DFT results

BN (No. 187), freestanding sheet, 2 monolayers / r²SCAN+rVV10 (remark: doubtful) / electron affinity χ 1.02 eV; vs experiment: BN (cubic, F-43m): electron affinity = -0.3 eV
WSe2, freestanding sheet / DFT-HSE06 / electron affinity χ 3.52 eV